DFT results

[PBEsol+D3(BJ)] Ca4PbGeO8 [Cmmm, no. 65] (remark: doubtful: it includes the strain energy of another functional's geometry): energy relative to the composition-weighted average of Ca2GeO4 and Ca2PbO4 in their I4/mmm forms = 13.31 meV/atom